Calculated properties

When α-Cu3V2O8 (space group P-1) is calculated with r2SCAN+U+rVV10, the shear elastic modulus is 37 GPa and the Young's modulus (Y) is 96 GPa.